Simulation summary

Task: estimate the rev-vdW-DF2//r2SCAN+rVV10 result for the etch step Br(g) → Br (on its neighbour Si), with the surface's Si-Si parted (the first reaction of Br• near the Si-Si dimer bond of (*Si)2(*SiF)SiF) on Si(100)-(2×1), with one F on each dimer atom (1.18 nm² cell) (remark: r2SCAN+rVV10 missed its lab check on barriers; a barrierless path may exist; a lower path may exist; another bond may react more easily; its electronic state is in doubt; other bonds change too; semilocal DFT tends to lower or remove radicals' barriers; the etchant has already bound at the start; the path was followed in a higher electronic state; the saddle covers only part of the step; the saddle may be that of another motion).
Answer: activation barrier in the reverse direction 0.10 eV

Q: What does r2SCAN+rVV10 give for the reaction In-O-H* + GaMe3 → In-O-GaMe2* + CH4 (next cycle's ligand exchange; following O-H* + InMe3 → O-InMe2* + CH4 and then O-InMe2* + H2O → O-InMe(OH)* + CH4 and then O-InMe(OH)* + H2O → O-In(OH)2* + CH4; the grafted In is bonded to one O and one OH of the surface) on (101) face of α-cristobalite (SiO$_{2}$) bearing 4.9 single silanols (≡Si–OH) per square nanometre (cell area 1.63 nm²) (remark: the starting surface has a lower form)?
A: The ΔZPE_ads (pre-reaction state) is 0.06 eV and the change in zero-point energy from isolated reactants to isolated products is 0.04 eV.